Calculated properties

Ag3SeF [P21/c, #14] by DFT (r2SCAN) -> electron mass (along b) 0.19 m_e, electron mass (at 9° from a) 0.20 m_e, electron mass (at 9° from the normal to the ab plane) 1.5 m_e
K6Na2MnW6O24·12H2O [R-3m, #166] by hybrid DFT (HSE06) -> calculated least direct gap 4.03 eV, calculated band gap with spin-orbit coupling 4.01 eV
La7RhPt4 [Cm] by DFT (r2SCAN) (remark: metallic, and in good metals electrons carry most of the heat) -> bulk over shear modulus 3.69, longitudinal sound speed 3.00 km/s, transverse sound speed 1.34 km/s, mean sound speed 1.51 km/s, Debye temperature 146 K, minimum lattice thermal conductivity 0.33 W/(m K)
Rb3NpF6 [P21/c] by DFT (r2SCAN) -> mean electron mass 0.53 electron masses